Calculated properties

Formula & Functional & Remark & Result \\
\hline
ZrSi$_2$ (001)/Gd$_2$O$_3$ (110) contact & r²SCAN+rVV10 with HSE06 band edges & this method failed a lab check: a barrier's change between two metals on one substrate; 4f levels left out & barrier height Φ$_{Bn}$ 1.57 eV; barrier height Φ$_{Bp}$ 3.82 eV \\
amorphous ZrO$_2$ covered by crystalline Ta$_3$HfC$_4$, interfacial oxygen 4.5 nm⁻² & r²SCAN with HSE06 band edges & a learned potential made the glass; doubtful & barrier height Φ$_{Bp}$ 4.076 eV \\